DFT results

Cl_i defect in amorphous Ga-Zn oxide, cation ratio Ga:Zn = 1:5, at a site where it relaxes in charge state -1 to a chloride ion with Cl–Zn bond lengths of 2.33, 2.46 and 2.58 Å, Fermi level at the CBM, relative to ½Cl2 | HISS (remark: a learned potential made the glass; not checked against measurements; one site in one model; includes a lasting rearrangement of the glass) | formation energy in charge state -1 -1.49 eV